- Na$_{5}$Co$_{3}$H$_{12}$ (#229): PBE energy of formation -0.10 eV per atom
- Mn$_{2}$Se$_{2}$S (#70): r2SCAN energy of formation -0.81 eV per atom
- KCrTi$_{2}$O$_{6}$ (#12): r2SCAN+U energy of formation -2.88 eV per atom
- Ho$_{3}$Cu$_{3}$Bi$_{4}$ (#220): PBE energy of formation -0.50 eV per atom
- Sr$_{3}$Cd$_{2}$As$_{4}$ (#12): r2SCAN+rVV10 energy of formation -1.01 eV per atom
- HfPdSb (#62): PBE energy of formation -0.57 eV per atom
- FeAuSe$_{2}$ (#33): r2SCAN energy of formation -0.20 eV per atom
- KNaPbCl$_{6}$ (#4): r2SCAN+rVV10 energy of formation -1.52 eV per atom
- Cs$_{3}$Au$_{3}$Sb$_{2}$ (#217): r2SCAN energy of formation -0.40 eV per atom
- Cs$_{2}$GeSi (#15), without spin polarization: r2SCAN energy of formation -0.23 eV per atom
- Ho(OH)$_{2}$Cl (#11): optB86b-vdW energy of formation -2.25 eV per atom
- CsAuBr3 (Pm-3m): r2SCAN energy of formation -0.99 eV per atom
- Pb$_{2}$HgWO$_{6}$ (#2): r2SCAN energy of formation -1.59 eV per atom
- Y6Co6Ni16Al (Fm-3m): r2SCAN energy of formation -0.29 eV per atom
- Bi2TeBr (R-3m): r2SCAN+rVV10 energy of formation -0.39 eV per atom
- PaUTiO6 (P-1): r2SCAN energy of formation -3.62 eV per atom
- Cd2Ni3F15 (P1): r2SCAN+U energy of formation -1.87 eV per atom
- RbCuCrF$_{6}$ (#119): r2SCAN+U energy of formation -2.63 eV per atom
- LiV$_{2}$O$_{5}$ (#31): r2SCAN+U energy of formation -2.41 eV per atom
- Sc$_{2}$TcO$_{5}$ (#12): r2SCAN energy of formation -2.96 eV per atom
- alpha-tellurium(IV) oxide (#92): r2SCAN+U energy of formation -1.16 eV per atom [measured: formation enthalpy -77.3 kcal/mol (298 K)]
- TiMo3Sn (R3m), no spin: r2SCAN energy of formation -0.07 eV per atom
- NaPt6Zn4In (Cmmm): r2SCAN energy of formation -0.54 eV per atom
- TlYS$_{2}$ (#194): r2SCAN energy of formation -1.69 eV per atom
- La$_{3}$Y$_{2}$Pb$_{3}$ (#193): r2SCAN energy of formation -0.73 eV per atom
- Ba$_{3}$Lu$_{2}$O$_{6}$ (#167): r2SCAN energy of formation -3.28 eV per atom
- LaPtSb (#194): r2SCAN energy of formation -1.33 eV per atom
- AgBiOI$_{2}$ (#11): r2SCAN+rVV10 energy of formation -0.75 eV per atom
- TaNbC$_{2}$ (#194): r2SCAN energy of formation -0.69 eV per atom
- NaV$_{4}$O$_{10}$ (#14): r2SCAN+U energy of formation -2.36 eV per atom
- Ti$_{3}$Ta$_{2}$Al$_{12}$Si$_{3}$ (#119), without spin polarization: PBE energy of formation -0.35 eV per atom
- Re3S2Br5 (I4), no spin: PBE energy of formation -0.52 eV per atom